Calculated properties

r²SCAN run on AlB4O6N (P63mc) finished: crystal density = 3.31 g/cm^3, energy above the convex hull of competing phases = -48 meV per atom, E_coh = 6.76 eV atom⁻¹
r²SCAN run on LiPd₂PtH₂ (Pmm2, no. 25) finished: enthalpy of formation = -0.3 eV atom⁻¹
r²SCAN+rVV10 run on Ba₂LaN₂Cl (Pc, no. 7) finished: volume = 24 Å³/atom
r²SCAN run on Lu₃Si₄H₂ (P-62m, no. 189) finished: enthalpy of formation = -0.5 eV atom⁻¹
the Wannier-Mott model (on r²SCAN's masses and permittivity) run on HgI (R3m) finished: a_exc (Wannier-Mott) = 32.0 angstrom, Wannier–Mott exciton Rydberg energy Ry* = 0.035 eV
r²SCAN run on Rb4Ta3SbO12 (R3m) finished: optical permittivity ε_opt = 4.70, minimum optical phonon frequency at q = 0 = 76 cm⁻¹, maximum phonon frequency ω_max at Γ (with NAC) = 847 cm⁻¹, mean polar phonon frequency = 104 cm⁻¹
r²SCAN run on Li₄SrN₂ (I4₁/amd, no. 141) finished: magnetic moment = 0.0 μB/atom
r²SCAN+rVV10 run on SnSb₂Te₃I₂ (R-3m, no. 166) finished: enthalpy of formation = -0.3 eV atom⁻¹
r²SCAN+rVV10 run on LiTeI (P4₁, no. 76) finished: volume = 34 Å³/atom
r²SCAN run on MAX-phase Ti₂GeC finished: hyperbolic bandwidth = 0.00 eV, CIELAB chroma C*_ab = 2, CIELAB L* = 75, a* = -1, color coordinate b* = 1, plasma energy (minimum over polarisation directions) = 4.04 eV
r²SCAN+U run on delafossite silver iron oxide (R-3m, no. 166) finished: electron band mass = 0.82 m₀
GGA-PBEsol run on rutile-type iridium(IV) oxide finished: λ × mean-squared phonon energy = 621 meV², Allen–Dynes logarithmic average frequency = 47.1 meV
r²SCAN+rVV10 run on KMnSb (Cmcm, no. 63) finished: DOS effective mass of electrons m_de = 2.50 m₀, smallest principal value of the conduction-band effective mass tensor = 1.13 m₀, heaviest principal electron mass = 2.29 m₀, CB to CB+1 separation ΔE at the CBM k-point = 0.61 eV, density of states effective mass of holes m_dh = 2.16 m₀, lowest hole effective mass in any crystal direction = 0.21 m₀
r²SCAN run on Tl₂CuScCl₆ (Fm-3m, no. 225) finished: electron band mass = 2.31 m₀
r²SCAN run on MgPb₂H (P4/nmm, no. 129) finished: crystal density = 8.56 g/cm^3, energy above the convex hull of competing phases = 82 meV per atom, E_coh = 2.47 eV atom⁻¹, D(E_F) = 0.43 per eV per atom
r²SCAN run on ScTi₃As₂ (I4mm, no. 107) finished: average interband ε_2 from 800 to 2500 nm = 28.9, volume-normalized absorption cross-section of a small spherical particle in water, averaged over λ = 700–1350 nm = 5.4 μm² per μm³, volume-normalized absorption cross-section of a small spherical particle in water, averaged over λ = 400–700 nm = 17.2 μm² per μm³
r²SCAN run on Mg₃OsH₈ (P-3m1, no. 164) finished: volume = 9 Å³/atom
GGA-PBEsol run on LiThCd₂ (Fm-3m, no. 225) finished: crystal density = 8.15 g/cm^3, D(E_F) = 0.61 per eV per atom
r²SCAN run on NaGeH(OH) (R-3m, no. 166) finished: high-frequency dielectric constant ε_∞ (r2SCAN) = 4.76
r²SCAN run on YCdGe (I4/mmm, no. 139) finished: enthalpy of formation = -0.7 eV atom⁻¹
r²SCAN run on Ca₅Ga₅Si₃H₂ (R3m, no. 160) finished: crystal density = 3.45 g/cm^3, energy above the convex hull of competing phases = 37 meV per atom, E_coh = 3.43 eV atom⁻¹, D(E_F) = 0.31 per eV per atom
r²SCAN+rVV10 run on RaBaBi (I4/mmm), wavelength: 633, thickness: 10 finished: plasma energy (minimum over polarisation directions) = 0.77 eV, intermediate-to-maximum principal plasma frequency ratio = 1, reflectance R at λ = 633 nm = 38 %, plasmonic figure of merit −ε′/ε″ at 633 nm = 0.00, CIELAB L* = 70, a* = -2
PBEsol, fully quasi-harmonic run on TaW₂ (P-3m1, no. 164) finished: mean linear thermal expansion coefficient at room temperature (full QHA, PBEsol) = 5.0 10⁻⁶/K
r²SCAN run on Ba₂LaNbO₆ (C2/m, no. 12) finished: calculated E_g = 3.6 eV
the Bethe-Salpeter equation (on r²SCAN's bands, from G0W0's gap) run on S₂O₅ (P-1, no. 2), gap: G0W0 finished: calculated optical gap (first bright exciton, based on the G₀W₀ band gap) = 5.48 eV
r²SCAN run on Mg2GaB2 (P63/mmc) finished: magnetic moment = 0.0 μB/atom
HSE06 run on ScCl₂F (Immm, no. 71) finished: calculated smallest valence-to-conduction band separation at the same k-point = 5.23 eV
PBEsol, with the gap widened to HSE06's run on CaCu₂S₂ (P-3m1, no. 164) finished: electronic dielectric constant with a scissor shift to the HSE06 band gap = 7.0, static dielectric constant ε_0 with a scissor correction to the HSE06 gap = 13.5
GGA-PBEsol run on La₂Cd₃Sn (P3m1, no. 156) finished: magnetic moment = 0.0 μB/atom
r²SCAN run on K₂SiSb₂ (Ibam, no. 72) finished: high-frequency dielectric constant ε_∞ (r2SCAN) = 7.05
r²SCAN+rVV10 with independent particles and HSE06's gap, at long wavelengths run on Tl₂TiF₆ (P-3m1, no. 164), gap: HSE06, wavelength: 225, thickness: 500 finished: zero-frequency IPA refractive index n(0) = 1.82, long-wavelength birefringence in the independent-particle approximation = 0.032
r²SCAN+rVV10 run on RbTl₂BS₃ (P2₁, no. 4) finished: volume = 26 Å³/atom